| Crystal | Space group | Theory | Shear modulus [GPa] | Young's modulus [GPa] |
|---|---|---|---|---|
| Ho4SeS2 | R-3m | r2SCAN meta-GGA | 45 | 113 |
| Ag4TeSe2 | P1 | r2SCAN meta-GGA | 10 | 28 |
| Mg2HgZn2Se5 | I-4m2 | r2SCAN meta-GGA | 20 | 54 |
| SrPt5 | P6/mmm | r²SCAN+rVV10 | 81 | 211 |
| Eu2Ni2SiC | Immm | r2SCAN meta-GGA | 40 | 105 |
| K2PdAs2 | Cmcm | r²SCAN+rVV10 | 14 | 35 |
| YNiAl4 | Cmcm | r2SCAN meta-GGA | 67 | 164 |
| wurtz-stannite Ag2HgGeS4 | Pmn21 | r2SCAN meta-GGA | 15 | 42 |
| HfPd | Cmcm | r2SCAN meta-GGA | 34 | 96 |
| Ca4TiN4 | P-1 | r²SCAN+rVV10 | 49 | 127 |
| LiBeB | P21/m | r²SCAN+rVV10 | 62 | 135 |
| Y5Cu2Te2 | Cmce | r²SCAN+rVV10 | 25 | 67 |